Computed values

With DFT (PBE), we obtain for Zr6CN5 (C2/m, monoclinic) a density of electronic states g(E) within roughly 0.4 eV on either side of the Fermi level of 0.299 states/eV per atom.
With r2SCAN+D3(BJ), we obtain for an ultrathin sheet of InGaS2 (P63mc, hexagonal) (layer count 2) (remark: doubtful) an ionization potential of 6.6 eV.
With HSE06 hybrid DFT, we obtain for a (100)-oriented perovskite GdScO3 surface (11.5 Å thick layer) an E_vac − E_CBM of 2.1 eV.
Calculations on a sheet of WMoSe4 (C2/m) (2 layers) with DFT-LDA yield an E_vac − E_CBM of 4.2 eV.